At the OFR2 level, Hf8Al (space group I4/mmm) shows a density of states within about 0.2 eV of the Fermi level of 0.951 states/eV per atom.

At the HSE06 level, Si(B) in Li2B2S5 (space group Cmcm) (site fraction 1/8) shows a lattice constant a of 16.09 Å, a lattice constant b of 6.585 Å, a lattice constant c of 6.866 Å, a mean distance from the doped site to its 3 nearest neighbours of 2.109 Å and a change in volume per atom of 0.486 %.

According to PBEsol, Sn(Si) in Fe5Si (space group Cmmm) (site fraction 1/6) has a density of states within about 0.4 eV of the Fermi level of 0.948 states/eV per atom, a spin polarisation near the Fermi level of 17.98 %, a net spin moment of the cell of 53.6 μB and a largest spin moment on one atom of 2.283 μB.

According to r2SCAN, AgCdInS3(0 1 0) (space group Cm) (4.1-Å-thick slab) has an ionization energy of 5.88 eV.